Calculated properties

ωB97M-V//r²SCAN+rVV10 gives the reaction O-H* + RuCpEt(CO)2 → O-Ru(C5H5)(CO)2* + C2H6 (RuCpEt(CO)2 = dicarbonyl(cyclopentadienyl)(ethyl)ruthenium) at a full inhibitor layer of (dimethylamino)trimethylsilane (bound by SiMe3(NMe2) + H* → SiC3H9* + C2H7N; 2.8 per nm²), less one molecule per cell, on amorphous SiO2 surface bearing 4.1 OH groups per nm² (supercell area of 1.45 nm²) (remark: not checked against measurements; a spectator ligand has slipped on or left its metal; one patch of a glass that a learned potential made; the slab has a lower form) an energy of the transition state with respect to the separated reactants of 2.20 eV, a reaction barrier from the adsorbed state of 2.97 eV and a shift of the transition-state energy by the inhibitor, inhibited less uninhibited surface, each at its best site of 2.14 eV.